Computed values

compound  symmetry  system  theory  result
TiZrNbN3  Fmm2  -  GGA-PBEsol  unit-cell edge length a 4.393 Å; b lattice parameter 4.394 Å; unit-cell edge length c 13.15 Å; volumetric mass density 7.171 g/cm³; nearest-neighbor distance averaged over all atoms 2.131 Å; average bond length from Ti to its 6 closest atoms 2.181 Å
t-tellurium  -  Bi_Te center, 1 in 27  PBE+D3(BJ)  unit-cell edge length a 4.354 Å; unit-cell edge length c 5.895 Å; average distance from the dopant site to its 2 nearest neighbors 3.009 Å; change in average atomic volume -0.147 %